DFT results

compound; symmetry; theory; formation enthalpy [eV/atom]
hexagonal Zr3PtRh2Zn3; P-62m; r2SCAN; -0.8